DFT results

r2SCAN meta-GGA gives ScPt2In in P4/mmm, #123 a colour CIELAB (L*) of 79, a colour CIELAB (a*) of 1, a colour CIELAB (b*) of 6 and a colour CIELAB (C*) of 7. r2SCAN meta-GGA predicts that CsCl-type CoBe has a colour CIELAB (L*) of 78, a colour CIELAB (a*) of -1, a colour CIELAB (b*) of 1 and a colour CIELAB (C*) of 2. r2SCAN meta-GGA predicts that BaCaCu2Zn2 in P-3m1 has a colour CIELAB (L*) of 86, a colour CIELAB (a*) of -5, a colour CIELAB (b*) of 3 and a colour CIELAB (C*) of 6. r2SCAN meta-GGA gives Mg3Ni4Ge4 in Immm, #71 a colour CIELAB (L*) of 78, a colour CIELAB (a*) of -1, a colour CIELAB (b*) of 6 and a colour CIELAB (C*) of 6.